DFT results

We ran MACE-MPA-0 (machine-learned potential) on monoclinic Rb<sub>2</sub>K<sub>2</sub>AgAuP<sub>2</sub> in Pm (under biaxial strain of -0.75% in the (010) plane) and found that its energy difference ΔE with respect to the unstrained lattice is 0.403 meV/atom and its mean biaxial stress (tension positive) is -0.287 GPa.